{"compound": "Pt14CuGe", "space_group": "P-1, #2", "system": "nonmagnetic calculation", "method": "r²SCAN", "volume [Å³/atom]": 15.1}
{"compound": "Ga3Al4Sb7", "space_group": "Imm2, #44", "system": "(172) slab", "method": "r²SCAN", "surface energy [J/m2]": 0.62}
{"compound": "NiScTe2", "space_group": "Pmna, #53", "method": "r²SCAN", "bulk modulus [GPa]": 25}
{"compound": "BaIn2Se4", "space_group": "Pnma, #62", "method": "r2SCAN+rVV10", "formation energy [eV/atom]": -1.21}
{"compound": "Cs2TeO4", "space_group": "Pnma", "system": "(012) surface", "method": "r2SCAN+rVV10", "surface energy [J/m2]": 0.35}
{"compound": "Sc2Zr2Tl2C3", "space_group": "R-3m, #166", "method": "r²SCAN", "density [g/cm³]": 7.67, "cohesive energy [eV/atom]": 5.87, "states at Fermi level [per eV per atom]": 0.381}
{"compound": "KSr2Mg2O2F5", "space_group": "I4/mmm, #139", "method": "r2SCAN+rVV10", "magnetic moment [μB/atom]": 0.00}
{"compound": "IrAsTe", "space_group": "P2_13, #198", "method": "r2SCAN+rVV10", "density [g/cm³]": 11.09, "energy above competing phases [meV/atom]": -65, "cohesive energy [eV/atom]": 4.90, "measured": "IrAsTe (pyrite-type derivative): density = 11.19 g/cm³ (298 K, X-ray density)"}
{"compound": "LuHfCuAl3", "space_group": "R3m, #160", "method": "r²SCAN", "spin polarisation of the current, negative for the minority spin [%]": -17, "lowest plasma frequency of any direction [eV]": 4.14, "highest plasma frequency of any direction [eV]": 4.38, "resistivity times mean free path [10⁻¹⁶ Ω m²]": 13.2, "resistivity times mean free path, along the best axis [10⁻¹⁶ Ω m²]": 12.1, "resistivity times mean free path, along the worst axis [10⁻¹⁶ Ω m²]": 13.8}
{"compound": "RbY2Sc2Hf2B10O2", "space_group": "P-6m2, #187", "system": "(0001) slab", "method": "r²SCAN", "work function [eV]": 2.58}
{"compound": "BeNiO3", "space_group": "R-3", "method": "r2SCAN+rVV10", "density [g/cm³]": 4.77, "energy above competing phases [meV/atom]": 178, "cohesive energy [eV/atom]": 5.05}
{"compound": "KZr2AsN2", "space_group": "P-3m1, #164", "method": "r²SCAN", "bulk modulus [GPa]": 105}